First-principles data

| Formula | Space group | System | Method | a-axis lattice constant [Å] | c-axis lattice parameter [Å] | ρ [g cm⁻³] | Average nearest-neighbour interatomic distance [Å] | Shortest Ba–neighbor distance in the first coordination shell [Å] | Maximum distance from Ba to its first-shell neighbors [Å] |
|---|---|---|---|---|---|---|---|---|---|
| Ba₂BiTaO₆ | No. 148 | (0001) biaxial strain, ε = -3% | DFT (PBE) | 5.969 | 15.41 | 7.969 | 2.175 | 2.711 | 2.711 |